First-principles data

[transition-state theory on HSE06-D3(BJ)//r2SCAN+rVV10] non-crystalline Al₂O₃ with 7.2 surface OH groups per square nanometer, reaction [C2H3O2]* + MoO2Br2 → Br* + [C2H3O2]MoO2Br* at a full inhibitor layer of acetic acid (bound by AcOH + OH* → C2H3O2* + H2O; 5.4 per nm²), 1.11 nm² surface unit cell, gas-phase pressure of 10 Pa (remark: not checked against measurements; a chelated product may be lower; from a constrained structure, not a true saddle; includes a rearrangement of the surface; one patch of a glass that a learned potential made; other bonds change too; the product can fall back, so it assumes a further step that takes 1 s; the reference layer relaxed to a lower form; the slab has a lower form; with estimated vibrations): log10 of the net rate per site in s⁻¹, ignoring competing reactions (250 °C) = -16.0, log10 of the net rate per site in s⁻¹, ignoring competing reactions (400 °C) = -15.5, log10 of the net rate per site in s⁻¹, ignoring competing reactions (550 °C) = -15.2
[transition-state theory on ωB97M-V//r2SCAN+rVV10] methylated a-SiO₂ (SiOCH model) with 2.8 Si-CH₃ and 1.4 OH per nm², reaction OH* + phenol → OPh* + H2O, 1.45 nm² surface unit cell, gas-phase pressure of 10 Pa (remark: r2SCAN+rVV10 missed its lab check on sticking probabilities; one patch of a glass that a learned potential made; the slab may have a lower form; with estimated vibrations): log10 of the net rate per site in s⁻¹, ignoring competing reactions (150 °C) = -8.9, log10 of the net rate per site in s⁻¹, ignoring competing reactions (250 °C) = -7.5, log10 of the net rate per site in s⁻¹, ignoring competing reactions (350 °C) = -6.5, log10 of the net rate per site in s⁻¹, ignoring competing reactions (450 °C) = -5.8
[transition-state theory on optB88-vdW//r2SCAN+rVV10] a-Si₃N₄ with 4.3 NH₂/nm² and 4.3 NH/nm², reaction [C5H7O2]* + Hf(MeCp)2Me(OMe) → Me* + [C5H7O2]Hf(MeCp)2(OMe) (Hf(MeCp)2Me(OMe) = methoxo(methyl)bis(methylcyclopentadienyl)hafnium) at a full inhibitor layer of acetylacetone (enol) (bound by Hacac + NH2* → C5H7O2* + NH3; 3.4 per nm²), less one molecule per cell,, 1.16 nm² surface unit cell, gas-phase pressure of 10 Pa (remark: not checked against measurements; a higher saddle may lie on the way; an unconfirmed saddle; its edge-sharing tetrahedra may be unusually reactive; one patch of a glass that a learned potential made; the slab has a lower form; with estimated vibrations): log10 of the net rate per site in s⁻¹, ignoring competing reactions (150 °C) = -32.3, log10 of the net rate per site in s⁻¹, ignoring competing reactions (250 °C) = -27.1, log10 of the net rate per site in s⁻¹, ignoring competing reactions (350 °C) = -23.6
[transition-state theory on rev-vdW-DF2//r2SCAN+rVV10] clean tungsten (110) surface, reaction [C2H5O]* + HfCl4 → Cl* + [C2H5O]HfCl3 at a full inhibitor layer of ethanol (bound by EtOH → C2H5O* + ½ H2; 6.7 per nm²), 1.48 nm² surface unit cell, gas-phase pressure of 10 Pa (remark: not checked against measurements; a higher saddle may lie on the way; a lower path may exist; an unconfirmed saddle; the separated products may be too high; with estimated vibrations): log10 of the net rate per site in s⁻¹, ignoring competing reactions (150 °C) = -20.6, log10 of the net rate per site in s⁻¹, ignoring competing reactions (250 °C) = -16.9, log10 of the net rate per site in s⁻¹, ignoring competing reactions (350 °C) = -14.3
[transition-state theory on rev-vdW-DF2//r2SCAN+rVV10] clean ruthenium (0001) surface, reaction TiCl4 → TiCl3* + Cl*, 1.01 nm² surface unit cell, gas-phase pressure of 10 Pa (remark: this method missed its lab check on sticking probabilities; a higher saddle may lie on the way; other bonds change too; the product can fall back, so it assumes a further step that takes 1 s): log10 of the net rate per site in s⁻¹, ignoring competing reactions (150 °C) = 1.0, log10 of the net rate per site in s⁻¹, ignoring competing reactions (250 °C) = 0.9, log10 of the net rate per site in s⁻¹, ignoring competing reactions (350 °C) = 0.9, log10 of the net rate per site in s⁻¹, ignoring competing reactions (450 °C) = 0.8
[transition-state theory on r2SCAN+rVV10] non-crystalline HfO₂ with 6.7 surface OH groups per square nanometer, reaction O-H* + MoCl5 → O-MoCl4* + HCl at a full inhibitor layer of butylphosphonic acid (bound by BuPO3H2 + OH* → PC4H10O3* + H2O; 3.3 per nm²), 1.19 nm² surface unit cell, gas-phase pressure of 10 Pa (remark: not checked against measurements; a higher saddle may lie on the way; an unconfirmed saddle; one patch of a glass that a learned potential made; the separated products may be too high; with estimated vibrations): log10 of the net rate per site in s⁻¹, ignoring competing reactions (250 °C) = -3.1, log10 of the net rate per site in s⁻¹, ignoring competing reactions (400 °C) = -2.6, log10 of the net rate per site in s⁻¹, ignoring competing reactions (550 °C) = -2.3